{"compound": "LaAlB2O6", "space_group": "R-3", "system": "Ca substituting for La, 1 in 4", "method": "MS0", "net spin moment of the cell [μB]": 0.999, "largest spin moment on one atom [μB]": 0.061}
{"compound": "andalusite (Al2SiO5)", "system": "Cr replacing Si, site fraction 1/4", "method": "PBEsol", "net spin moment of the cell [μB]": 2, "largest spin moment on one atom [μB]": 1.575}
{"compound": "HfVBr6", "space_group": "P-31m", "system": "neutral Hf interstitial, 24-atom supercell", "method": "r2SCAN", "net spin moment of the cell [μB]": 9.003, "largest spin moment on one atom [μB]": 2.484}
{"compound": "MoSSe", "system": "Sb replacing Se in a sheet, site fraction 1/12", "method": "PBEsol", "net spin moment of the cell [μB]": 0.994, "largest spin moment on one atom [μB]": 0.161}
{"compound": "ordered In0.25Ga0.25Al0.5N", "space_group": "P-42c", "system": "C replacing N, site fraction 1/16", "method": "mTASK", "net spin moment of the cell [μB]": 1, "largest spin moment on one atom [μB]": 0.321}
{"compound": "natisite-type Na2TiGeO5", "system": "In replacing Ge, site fraction 1/4", "method": "r2SCAN+D3(BJ)-ATM", "net spin moment of the cell [μB]": 1, "largest spin moment on one atom [μB]": 0.097}
{"compound": "ordered SrHf0.75Ti0.25O3", "space_group": "P-1", "system": "As replacing O (site 5 of 6), site fraction 1/24", "method": "r2SCAN", "net spin moment of the cell [μB]": 1, "largest spin moment on one atom [μB]": 0.365}
{"compound": "Ca2VO3", "space_group": "Immm", "system": "neutral vanadium vacancy, 36-atom supercell", "method": "PBEsol", "net spin moment of the cell [μB]": 1, "largest spin moment on one atom [μB]": 2.115}
{"compound": "Cu2O", "space_group": "Pn-3m", "system": "As substituting for Cu, 1 in 16", "method": "r2SCAN", "remark": "doubtful: the moment doesn't fit the electron count, so bands are partly filled on this k-mesh", "net spin moment of the cell [μB]": 1.852, "largest spin moment on one atom [μB]": 0.310}
{"compound": "CaV2O5", "space_group": "P21/m", "system": "Br replacing O (next to 3 V), site fraction 1/20", "method": "vdW-DF2", "net spin moment of the cell [μB]": 0.998, "largest spin moment on one atom [μB]": 1.508}
{"compound": "WMo2Se2Te4", "space_group": "P-6m2", "system": "Sb replacing W, site fraction 1/4", "method": "rVV10", "remark": "doubtful", "net spin moment of the cell [μB]": 0.115, "largest spin moment on one atom [μB]": 0.025}
{"compound": "Al4N3P", "space_group": "Cmc21", "system": "neutral H interstitial, 48-atom supercell", "method": "r2SCAN", "net spin moment of the cell [μB]": 1, "largest spin moment on one atom [μB]": 0.230}
{"compound": "cubic BaZrO3", "space_group": "Pm-3m", "system": "Bi replacing Ba, site fraction 1/8", "method": "r2SCAN", "remark": "doubtful", "net spin moment of the cell [μB]": 0.181, "largest spin moment on one atom [μB]": 0.038}
{"compound": "RbK2SbBr6", "space_group": "R3", "system": "O replacing Br (site 2 of 2), site fraction 1/18", "method": "r2SCAN", "net spin moment of the cell [μB]": 1.001, "largest spin moment on one atom [μB]": 0.211}
{"compound": "delafossite YCuO2", "space_group": "R-3m", "system": "Ba replacing Y, site fraction 1/7", "method": "PBEsol", "net spin moment of the cell [μB]": 0.959, "largest spin moment on one atom [μB]": 0.092}
{"compound": "zinc-blende BeO", "system": "N replacing O, site fraction 1/27", "method": "r2SCAN", "net spin moment of the cell [μB]": 1, "largest spin moment on one atom [μB]": 0.485}